Rh5Co (P4/mmm), -3% uniaxial strain along [001] by PBEsol → net spin moment 0.00 μB per atom
CuSiP₂ (No. 122), -1.2% strain applied along the [100] axis by HSE06 → density of states within about 0.2 eV of the Fermi energy 0.439 states/eV per atom
In₄Al₃PAs₆ (No. 160) by LDA → CBM effective mass 0.04 m0
Ti₂Si₂CrC₅ (No. 156) by PET-OMat-S (machine-learned potential) → heat of formation 0.02 eV atom⁻¹